33R-SiC (space group R3m), -3% uniaxial strain along [11-20] by GFN1-xTB (tight binding) => electron band mass 0.57 mₑ; vs experimental value: unstrained SiC (phase not stated): electron mass 0.6 m_e
K4ZnAs2 (space group R-3m) by DFT-PBEsol => electron band mass 0.23 mₑ
HfZrTi2O8 (space group Pmmm), -2% biaxial strain in the (001) plane by DFT (r2SCAN) (remark: doubtful) => electron band mass 1.05 mₑ
ordered In0.5Al0.5N (space group P3m1), -0.5% biaxial strain in the (0001) plane by LAK => electron band mass 0.19 mₑ
Ge3N4 (space group P31c) by RPBE => electron band mass 0.26 mₑ
AlSiGeTaO8 (space group I-4m2), +1% biaxial strain in the (001) plane by DFT (r2SCAN) => electron band mass 1.13 mₑ
Ga3Al2P3As2 (space group R3m), +4.5% shear strain between [0001] and [1-100] by DFT-PBEsol => electron band mass 0.36 mₑ
Mo2S3Se, sheet, +0.75% uniaxial strain along a shortest lattice vector by SCAN => electron band mass 0.44 mₑ
PtBrCl (space group Cc), +1.5% biaxial strain in the (010) plane by rev-vdW-DF2 => electron band mass 0.60 mₑ
ordered W0.5Mo0.5Se2 (space group P-6m2), +1.6% biaxial strain in the (0001) plane by PBE+D3(BJ) => electron band mass 0.55 mₑ
cubic CaZrO3 (space group Pm-3m) by DFT-PBE => electron band mass 0.53 mₑ
ordered W0.25Mo0.75Te2 (space group Pmm2) by DFT (r2SCAN) (remark: doubtful) => electron band mass 0.53 mₑ
Sc3GaO6 (space group R3), at 4 GPa by DFT-PBE => electron band mass 1.89 mₑ
TiSn3S3Se5 (space group P3m1), +0.5% biaxial strain in the (0001) plane by PBE+D3(BJ) (remark: doubtful: the gap is so narrow that the bands may be inverted) => electron band mass 0.76 mₑ
LaLuAl2O6 (space group Pmma), Pmma order with 67% unlike pairs by DFT-PBE => electron band mass 0.83 mₑ
ordered GaP0.5As0.5 (space group P-4m2) by DFT-PBE => electron band mass 0.05 mₑ